DFT results

Compound	Case	Functional	Remark	Result
Ni-doped Σ5 (310)[001] symmetric tilt grain boundary in bcc Mo	substitutional solute on the Mo site, 6.37 atoms nm⁻²	PBEsol + Landauer transport	the same calculation in r2SCAN missed its lab check on pure metals' clean boundaries; the solute changed the boundary's structure	solute-induced increase in specific grain boundary resistance 0.223 fΩ m²; area-normalized resistance 0.859 fΩ m²; average reflection probability R 52.1 %; Landauer conductance divided by cross-sectional area 0.6065 ×10¹⁵ S/m²
interstitial C at the asymmetric 70° grain boundary (10 -6 -4 1)/(8 -6 -2 -9) in hcp Ru	site ranked 89 of 94 from the most stable by a learned potential, 0.99 solute atoms per nm²	LAK + Landauer transport	the same calculation in r2SCAN missed its lab check on pure metals' clean boundaries	solute-induced increase in specific grain boundary resistance 0.085 fΩ m²; area-normalized resistance 0.850 fΩ m²; average electron reflection coefficient, incident from the (10 -6 -4 1) grain 54.6 %; average electron reflection coefficient, incident from the (8 -6 -2 -9) grain 60.0 %; Landauer conductance divided by cross-sectional area 0.6742 ×10¹⁵ S/m²
Ag-decorated Σ13 [001](320) symmetrical tilt boundary in fcc copper	substitutional solute on the Cu site, 1.45 atoms nm⁻²	r²SCAN + Landauer transport	this method missed its lab check on pure metals' clean boundaries; may not be converged	solute-induced increase in specific grain boundary resistance 0.019 fΩ m²; area-normalized resistance 0.136 fΩ m²; average reflection probability R 13.7 %; Landauer conductance divided by cross-sectional area 1.005 ×10¹⁵ S/m²